First-principles data

- SiO2/Si(001) stack (structure 2), Si atom (bonded to 3 Si at 2.31 to 2.44 Å; 2.3 Å from the defect's centre; 0.8 Å into the Si from the interface) at interstitial H (charge 0; spin moment 1 μB; 0.1 Å into the Si from the interface) in a stack: HSE06 (remark: one small model of the interface) ground-state intrinsic atomic orbital (IAO) charge on the silicon atom -0.12 e